We ran rev-vdW-DF2 on the reaction Rh(cod)(Cp)* → Rh(Cp)* + cod* on Rh(111) (cod: 1,5-cyclooctadiene) (remark: DFT didn't follow the whole path) and found that its d$_{TS}$(Rh-C), breaking bond is 2.22 Å, its magnitude of the TS imaginary frequency with the slab atoms held fixed is 199 1/cm, its net charge on the adsorbate at the saddle point (Bader partitioning) is 0.29 e and its ΔZPE‡ (forward) is -0.16 eV.